According to DFT-r2SCAN, LaY5Se6 (C2/m, #12) has a minimum Y–Se interatomic distance of 2.83 Å and a minimum La–Se interatomic distance of 2.99 Å.
At the DFT-r2SCAN level, YbAuAl (Pnma) shows a CIELAB lightness of 79, a CIE 1976 a* coordinate of 4, a b* of 0.00 and a C* value in CIELAB color space of 4.
According to DFT-r2SCAN, Sr2BN2F (Pnma, #62) has a G of 22.3 GPa, a modulus of elasticity of 60.8 GPa, a Poisson coefficient of 0.36, a ρ_calc of 3.94 g cm⁻³, a bulk modulus under hydrostatic loading of 72.5 GPa and a universal elastic anisotropy (A_U) of 2.7. In experiments on Sr2BN2F (orthorhombic), the density is 3.933 g/cm³ (X-ray density).
According to DFT-r2SCAN, LiZnRhF6 (P42nm, #102) has a m_e* (DOS) of 3.0 mₑ, a N_c at 300 K of 1.3e+20 cm^-3, an energy separation between the two lowest conduction bands of 0.00 eV, a hole effective mass m_p* of 28 mₑ, a valence-band density-of-states effective mass of 28 mₑ and a VB effective density of states at 300 K of 3.6e+21 cm^-3.
According to DFT-r2SCAN, Y2Al3Si (Pmm2, #25) has a R at λ = 450 nm of 49 %, a R at λ = 550 nm of 54 %, a R at λ = 633 nm of 59 % and a R at λ = 650 nm of 59 %.
At the DFT-r2SCAN level, Li2EuSiSe4 (I-42m, #121) shows a mean atomic volume of 23.2 Å3/atom.
According to DFT-r2SCAN, Y3Zr2TaN6 (C2/m) has an E_form of -1.83 eV atom⁻¹.
At the r2SCAN+rVV10 level, Cs2ZnPdCl6 (I4/mmm, #139) shows a m_e* (DOS) of 2.9 mₑ, a N_c at 300 K of 1.2e+20 cm^-3, an energy separation between the two lowest conduction bands of 3.38 eV, a hole effective mass m_p* of 2.1 mₑ, a valence-band density-of-states effective mass of 2.2 mₑ and a VB effective density of states at 300 K of 8.5e+19 cm^-3.
At the r2SCAN+U level, RbCo(SO4)2 (P-1, #2) shows a minimum S–O interatomic distance of 1.45 Å, a minimum Co–O interatomic distance of 1.93 Å and a minimum Rb–O interatomic distance of 2.96 Å.
At the DFT-r2SCAN level, ErPdZn (P-62m, #189) shows a minimum Pd–Zn interatomic distance of 2.62 Å and a minimum Er–Pd interatomic distance of 2.90 Å.
At the r2SCAN+rVV10 shifted to the HSE06 gap level, Rb2Mg3S4 (Ibam) shows a real part of the refractive index for E ∥ a at 589 nm of 1.98, a refractive index along the b axis at 589 nm of 1.97 and a refractive index n in the crystallographic c direction at λ = 589 nm of 1.97.
According to DFT-r2SCAN, CmBS3 (Pna21, #33) has a Cm 6d electron count per atom (filled states) of 1.8, a Cm 5f electron count per atom (filled states) of 7.1, an occupied Cm 5f band center relative to the VBM of -2.55 eV, a n(B 2p) per atom summed over filled states of 2.2, a n(S 3p) per atom summed over filled states of 4.5 and a S 3p-band center vs. VBM (occupied states) of -2.38 eV.
At the DFT-r2SCAN level, Sr2Zn4GaSi3 (P-4m2, #115) shows a CIELAB lightness of 74, a CIE 1976 a* coordinate of 2, a b* of -7 and a C* value in CIELAB color space of 7.
At the DFT-r2SCAN level, RbAg5F8 (C2/m, #12) shows a mean atoms-in-molecules (AIM) charge on Rb of 0.92 e, a mean atoms-in-molecules (AIM) charge on Ag of 0.95 e and a mean atoms-in-molecules (AIM) charge on F of -0.71 e.
At the DFT-r2SCAN level, ZrPtCuZn (F-43m, #216) shows an ε″ (interband, 0.5 eV) of 52, an ε″ (interband, 0.75 eV) of 35, an ε″ (interband, 1 eV) of 25, an ε″ (interband, 1.25 eV) of 27, an ε″ (interband, 1.5 eV) of 19 and an ε″ (interband, 2 eV) of 7.6.
At the DFT-r2SCAN level, the 99Ru Mössbauer parameters of Li2CuRuF8 (Cmmm, #65) shows an isomer shift at Ru nuclei with respect to a metallic Ru absorber of -0.31 mm/s, a quadrupolar coupling constant at the Ru nucleus of 1.29 mm/s, an EFG tensor eigenvalue V_zz for Ru of 16.6 ×10²¹ V/m² and a quadrupole asymmetry parameter for ruthenium of 0.18.
According to DFT-r2SCAN, PdPtSb4 (P21/c, #14) has a ħω_p of 2.14 eV, a root mean square (RMS) electron velocity on the Fermi surface of 4.42 ×10⁵ m/s, a product of resistivity and mean free path of 50.4 ×10⁻¹⁶ Ω m², a minimum plasma frequency of 2.05 eV, a largest principal plasma frequency of 2.19 eV and a resistivity × MFP along the best axis of 48.5 ×10⁻¹⁶ Ω m².
According to DFT-r2SCAN, NbNi2Zn (Fm-3m, #225) has an E_form of -0.23 eV atom⁻¹.
According to DFT-r2SCAN, TaRhB3 (Cmcm, #63) has an E_form of -0.60 eV atom⁻¹.
According to DFT-r2SCAN, Th2S3 (Pnma) has a C11 of 189 GPa, a C12 of 67.4 GPa, a C13 of 72.8 GPa, a C22 of 167 GPa, a C23 of 79.2 GPa and a C33 of 113 GPa.
At the DFT-r2SCAN level, Ba3Ga2 (P63/m) shows a mean atoms-in-molecules (AIM) charge on Ba of 1.01 e and a mean atoms-in-molecules (AIM) charge on Ga of -1.51 e.
At the DFT-r2SCAN level, AgNbS2 (P63/mmc, #194) shows a mean atoms-in-molecules (AIM) charge on Ag of 0.32 e, a mean atoms-in-molecules (AIM) charge on Nb of 1.54 e and a mean atoms-in-molecules (AIM) charge on S of -0.93 e.
According to DFT-r2SCAN, MgPtZn2 (Pnma, #62) has a mean Bader basin volume V_Bader of Mg of 6.7 Å3, a mean Bader basin volume V_Bader of Pt of 28.3 Å3 and a mean Bader basin volume V_Bader of Zn of 16.2 Å3.
According to DFT-r2SCAN, Ru2AlGe (P4/mmm) has a R at λ = 450 nm of 47 %, a R at λ = 550 nm of 37 %, a R at λ = 633 nm of 31 % and a R at λ = 650 nm of 29 %.
According to DFT-r2SCAN, FeRhPt2 (P4/mmm, #123) has an ε″ (interband, 0.5 eV) of 50, an ε″ (interband, 0.75 eV) of 55, an ε″ (interband, 1 eV) of 51, an ε″ (interband, 1.25 eV) of 53, an ε″ (interband, 1.5 eV) of 44 and an ε″ (interband, 2 eV) of 37.
At the r2SCAN+rVV10 shifted to the HSE06 gap level, Ba2As2Te5 (P21, #4) shows a static refractive index n(0) of 3.60, a high-frequency relative permittivity of 13.0, a real refractive index (589 nm) of 3.46, a long-wavelength birefringence of 0.532, a refractive-index anisotropy at 589 nm of 0.219 and an absorption threshold for vertical transitions at α = 1 μm⁻¹ of 0.77 eV.
According to DFT-r2SCAN, LaAg2PuO2Te2 (P4mm, #99) has an electron band mass of 17.00 mₑ.
According to r2SCAN shifted to the HSE06 gap, MgMo3S4 (P-1, #2) has a static refractive index n(0) of 3.49, a high-frequency relative permittivity of 12.2, a real refractive index (589 nm) of 4.40, a long-wavelength birefringence of 0.181, a refractive-index anisotropy at 589 nm of 0.611 and an absorption threshold for vertical transitions at α = 1 μm⁻¹ of 2.08 eV.
According to DFT-r2SCAN, NbFeGe (Amm2) has a mean Bader basin volume V_Bader of Nb of 14.5 Å3, a mean Bader basin volume V_Bader of Fe of 12.6 Å3 and a mean Bader basin volume V_Bader of Ge of 16.9 Å3.
At the DFT-r2SCAN level, ZrTi2Te (Cmcm, #63) shows an E_form of -0.52 eV atom⁻¹.
According to r2SCAN shifted to the HSE06 gap, scheelite ErVO4 has a n_o(589 nm) of 2.29 and a refractive index n in the crystallographic c direction at λ = 589 nm of 2.15.
At the DFT-r2SCAN level, CaLaNi8C2 (P6/mmm) shows a mean Bader basin volume V_Bader of Ca of 11.4 Å3, a mean Bader basin volume V_Bader of La of 19.9 Å3, a mean Bader basin volume V_Bader of Ni of 12.4 Å3 and a mean Bader basin volume V_Bader of C of 8.5 Å3.